DFT results

At the r2SCAN+rVV10 level, a free-standing (101) film of 8 cation layers cut from polar orthorhombic (Pca21) ZrO2 (polar axis c, at +1.5% biaxial strain, with 1 × (OH⁻ added on the positive face and H⁺ added on the negative face) per 38 Å² cell) (remark: not checked against measurements) shows a relaxation of the metal-layer spacing d_1,2 compared with the bulk crystal (first layer on the positive side of the polarization) of -23.2 %, a relaxation of the metal-layer spacing d_2,3 compared with the bulk crystal (first layer on the positive side of the polarization) of 9.1 %, a relaxation of the metal-layer spacing d_3,4 compared with the bulk crystal (first layer on the positive side of the polarization) of -2.6 %, a relaxation of the metal-layer spacing d_4,5 compared with the bulk crystal (first layer on the positive side of the polarization) of 1.8 %, a relaxation of the metal-layer spacing d_5,6 compared with the bulk crystal (first layer on the positive side of the polarization) of -2.2 % and a relaxation of the metal-layer spacing d_6,7 compared with the bulk crystal (first layer on the positive side of the polarization) of 5.8 %.
At the r2SCAN+rVV10 level, an unsupported 12-cation-layer (001) slab cleaved from ferroelectric o-Hf₀.₅Zr₀.₅O₂ (Pca21) (polar axis c, Hf and Zr in alternate planes, with 1 × (F⁻ added on the positive face and O replaced by F on the negative face) per 26 Å² cell) (remark: not checked against measurements) shows a relaxation of the metal-layer spacing d_1,2 compared with the bulk crystal (first layer on the positive side of the polarization) of -5.5 %, a relaxation of the metal-layer spacing d_2,3 compared with the bulk crystal (first layer on the positive side of the polarization) of -0.8 %, a relaxation of the metal-layer spacing d_3,4 compared with the bulk crystal (first layer on the positive side of the polarization) of -0.6 %, a relaxation of the metal-layer spacing d_4,5 compared with the bulk crystal (first layer on the positive side of the polarization) of -0.2 %, a relaxation of the metal-layer spacing d_5,6 compared with the bulk crystal (first layer on the positive side of the polarization) of -0.1 % and a relaxation of the metal-layer spacing d_6,7 compared with the bulk crystal (first layer on the positive side of the polarization) of -0.1 %.
According to r2SCAN+rVV10, an unsupported 8-cation-layer (110) slab cleaved from ferroelectric o-HfO₂ (Pca21) (polar axis c, at -3% biaxial strain, bare) (remark: this method missed its lab check; it may have no barrier to the lower form; only metastable) has a surface relaxation of the metal-layer spacing d_1,2 compared with the bulk crystal (first layer outermost, mean of both surfaces) of -15.2 %, a surface relaxation of the metal-layer spacing d_2,3 compared with the bulk crystal (first layer outermost, mean of both surfaces) of 6.9 %, a surface relaxation of the metal-layer spacing d_3,4 compared with the bulk crystal (first layer outermost, mean of both surfaces) of -4.5 % and a surface relaxation of the metal-layer spacing d_4,5 compared with the bulk crystal (first layer outermost, mean of both surfaces) of 2.5 %.